r²SCAN+rVV10 run on α-molybdenum ditelluride, barium incorporated on the molybdenum sublattice (BaMo) finished: Bader charge of the Ba atom (defect charge +1) = 1.10 e, Bader charge of the Ba atom (defect charge -1) = 1.07 e
r²SCAN+rVV10 run on BaF2(111) slab, top Ba atom (originally bonded to 7 F) carrying 1 NMe2 (the surface has 1 F fewer), 1.48 nm² supercell finished: Bader charge of the Ba atom = 1.69 e, total Bader charge of the ligands = -0.80 e, outward displacement of the Ba atom = 0.00 Å, length of the Ba atom's shortest bond to the surface = 2.61 Å, number of the Ba atom's remaining bonds to the surface = 6